Computed values

intermetallic Ta2BeCo3 (R-3m) by HSE06 hybrid DFT => electronic density of states near the Fermi level (within about 0.2 eV) 0.537 states/eV per atom, Voigt–Reuss–Hill shear modulus 107.4 GPa, Young's modulus E in the Hill approximation 281.5 GPa, elastic tensor component C11 415.6 GPa, elastic tensor component C12 160.4 GPa, elastic tensor component C13 160.7 GPa
hafnium tungsten vanadium carbide HfW2VC4 (P4/mmm), in the HfTa2VC4 lattice by DFT-LDA => electronic density of states near the Fermi level (within about 0.2 eV) 0.485 states/eV per atom